Calculated properties

* Cd8Si8Sb15P (#5): HSEsol energy of formation 0.01 eV per atom
* intermetallic YMg8Cu4 (#139): r2SCAN calculated band gap 0.00 eV
* Be2PbGeP4 (#82): HSE06 calculated least direct gap 1.28 eV
* Bi4O4S3 (#38): r2SCAN net moment 0.00 μB per atom
* Cu3NbTe2Se2 (#35): r²SCAN+rVV10 density 6.05 g/cm³, energy above competing phases 2 meV/atom, cohesive energy 4.15 eV/atom
* LuRhO3 perovskite: r2SCAN density 9.79 g/cm³, energy above competing phases -32 meV/atom, cohesive energy 6.07 eV/atom
* CaY (R-3m), (0001) surface: r2SCAN work function 3.36 eV
* RuTeSe (#198): r²SCAN+rVV10 binding energy of a hydrogen-like donor 9.1 meV, orbital radius of a hydrogen-like donor 35.9 Å, static permittivity that screens a point charge 21.9
* lithium hafnium oxide (Li2HfO3) (#65): HSE06 energy of formation -2.88 eV per atom [expt.: Li2HfO3 (monoclinic, C2/c): formation enthalpy -3.0644 eV/atom (298 K)]
* CuIn5Se4S4 (F-43m): HSE06 calculated band gap 0.22 eV [expt.: CuIn5Se4S4 (phase not stated): band gap 1.3 eV (film, spray pyrolysis)]
* zirconium nickel silicide (ZrNi2Si2) (#139), Fe at an interstitial site: r2SCAN change of the cell's net moment with one Fe atom added 2.18 μB
* Cs3RaCu4(SO4)8 (P1): r²SCAN+U (remark: the magnetic order is undecided) largest atomic moment 1.03 μB, magnetisation 0.05 T, lead of parallel spins over the best other order -7 meV per magnetic atom
* silver tin selenide (Ag4SnSe5) (#87): r²SCAN+rVV10 shear modulus 25 GPa, Young's modulus 68 GPa
* anti-bixbyite Zn3N2, Cu at an interstitial site: r2SCAN (remark: may include the filling of a band, with the framework broken) binding energy of one added Cu atom -2.24 eV
* ScHfN2 (R-3m), neutral N vacancy: r²SCAN with the RPA's correction energy of a vacancy of the most electronegative element with the RPA's correction 4.33 eV
* Ta6Nb (R-3), (11-20) surface: r2SCAN surface energy 2.74 J/m²